DFT results

1. InGaZnO4 in a low-density amorphous state at 4.75 g/cm³, In atom (neighbours O at 2.05, 2.12, 2.16 and 2.24 Å; nearest metal Ga at 2.98 Å; 1.83 Å from the defect) with the most spin in its sphere at an O vacancy (charge +1; the missing O was bonded to 3 In; nearest metals In at 1.8 Å, In at 2.0 Å, In at 2.2 Å, Zn at 3.2 Å and Zn at 3.4 Å): r2SCAN (remark: not checked against measurements; a learned potential made the glass; this method's Ga and In couplings were 30 to 70% too small in two measured radicals; the isotropic part lacks core polarization; this form is never the stable one in HSE06) isotropic ¹¹⁵In hyperfine coupling 2341 MHz, principal ¹¹⁵In hyperfine value (smallest in size) 2260 MHz, principal ¹¹⁵In hyperfine value (middle in size) 2263 MHz, principal ¹¹⁵In hyperfine value (largest in size) 2500 MHz
2. amorphous multicomponent oxide with In, Ga and Zn cations in a mole ratio of 1:3:6, In atom (neighbours O at 2.07, 2.12, 2.15, 2.30 and 2.34 Å; H at 2.05 Å; nearest metal Zn at 3.04 Å; 2.05 Å from the defect) at an O vacancy holding one H (charge 0; as H on metal; the missing O was bonded to 1 In, 1 Ga and 2 Zn; nearest metals Zn at 1.7 Å, Zn at 1.9 Å, Ga at 2.2 Å, In at 2.3 Å and Zn at 2.8 Å): LAK on r²SCAN geometries (remark: not checked against measurements; a learned potential made the glass; it may ionize in a larger cell; the isotropic part lacks core polarization; this form is never the stable one in HSE06) isotropic ¹¹⁵In hyperfine coupling 152 MHz, principal ¹¹⁵In hyperfine value (smallest in size) 143 MHz, principal ¹¹⁵In hyperfine value (middle in size) 144 MHz, principal ¹¹⁵In hyperfine value (largest in size) 170 MHz